crystal; space group; case; functional; remark; result
bare Mo(110); -; reaction AlEt3 → AlEt2* + Et* (AlEt3 = triethylaluminium), 1.12 nm² cell; r2SCAN+rVV10; -; "Bader charge of the reacting Al atom at the transition state 2.02 e; Bader charge of the reacting C atom at the transition state -0.47 e"
Ir(111) clean surface; -; "reaction F* + BF2* → BF3 (ligand's removal by a reducing agent's fragment; following BF3 → BF2* + F*; the grafted B is bonded to one Ir of the surface), 1.02 nm² cell"; r2SCAN+rVV10; not checked against measurements; "reaction energy (to the separated products) -0.52 eV; reaction energy (to the adsorbed products, before desorption) -0.85 eV; desorption energy of the gaseous product 0.33 eV"
the gas-phase dissociative electron attachment e⁻ + AlMe2Br → AlMeBr⁻ + CH3; -; -; r2SCAN-D4//ωB97X-D3(BJ); not checked against measurements; thermochemical threshold energy at 0 K 1.81 eV
4H-silicon carbide; P6₃mc; carbon self-interstitial, net spin 1 μB at charge +1 and 2 μB at charge 0; r²SCAN; "the spin is unsure; such values missed their lab check"; "relaxation energy (charge +1, from the geometry of charge 0) 0.41 eV; Huang Rhys factor (charge +1, from the geometry of charge 0) 5.7; effective phonon energy (charge +1, along the +1/0 configuration coordinate) 65 meV; relaxation energy (charge 0, from the geometry of charge +1) 0.43 eV; Huang Rhys factor (charge 0, from the geometry of charge +1) 5.8; effective phonon energy (charge 0, along the +1/0 configuration coordinate) 68 meV"